DFT results

ordered Sc4SnSe1.5S1.5 (space group C2/m, No. 12) / LDA (remark: doubtful: it includes the strain energy of another functional's geometry) / formation energy referenced to the Cmmm phases of Sc4SnSe3 and Sc4SnS3: 17.36 meV/atom